Within PET-MAD-S 1.6 (machine-learned potential), In4Al4P4Sb3As (R3m) (+1% biaxial strain in the (0001) plane, other dimensions held) is found to have a lowest zone-center optical phonon frequency (negative if imaginary) of 42.42 1/cm.
A sheet of CdCl2 (+1.6% biaxial strain in its plane) was studied in DFT-LDA, where its lowest zone-center optical phonon frequency (negative if imaginary) equals 132.1 1/cm.